Task: estimate the LDA result for ZnGaPO (Pmc21, No. 26).
Answer: DOS within ~0.4 eV of E_F 0.132 states/eV per atom

Task: estimate the r²SCAN result for Fe4Co2SiGe (Pmn21) (2 + 2 superlattice).
Answer: DOS within ~0.4 eV of E_F 0.573 states/eV per atom, spin polarization near the Fermi level -24.49 % and largest local magnetic moment (spin contribution) 2.804 μB

Q: What does PBEsol give for FeCoGaGe (P4/nmm, No. 129) (1 + 1 superlattice)?
A: The DOS within ~0.4 eV of E_F is 0.594 states/eV per atom.

Task: estimate the r²SCAN result for Ta5V5Cu2 (Pmmm) (1 + 1 superlattice).
Answer: DOS within ~0.4 eV of E_F 1.183 states/eV per atom

Q: What does r2SCAN+rVV10 give for Pd4TeS (P-6m2) (1 + 1 superlattice)?
A: The DOS within ~0.4 eV of E_F is 0.534 states/eV per atom.

Q: What does GAM give for FeNiPd3Au (Pmmm, No. 47) (1 + 1 superlattice)?
A: The DOS within ~0.4 eV of E_F is 0.833 states/eV per atom, the spin polarization near the Fermi level is -58.76 % and the largest local magnetic moment (spin contribution) is 3.330 μB.

Q: What does HSE06 give for YGaSiGe (P4/mmm, No. 123) (1 + 1 superlattice)?
A: The DOS within ~0.4 eV of E_F is 0.338 states/eV per atom.

Q: What does r²SCAN give for WAs (Pnma, No. 62)?
A: The DOS within ~0.4 eV of E_F is 0.475 states/eV per atom.

Q: What does PBEsol give for Hf2ZnN (R-3m)?
A: The DOS within ~0.4 eV of E_F is 0.416 states/eV per atom.

Q: What does LDA (VWN) give for indium antimonide (InSb) (P4/nmm, No. 129)?
A: The DOS within ~0.4 eV of E_F is 0.362 states/eV per atom.

Q: What does r2SCAN+D3(BJ) give for Sc4AuAg2Cd (R-3m)?
A: The DOS within ~0.4 eV of E_F is 0.785 states/eV per atom.

Q: What does PBEsol give for ZrNi2Ge2 (I4/mmm, No. 139)?
A: The DOS within ~0.4 eV of E_F is 0.650 states/eV per atom.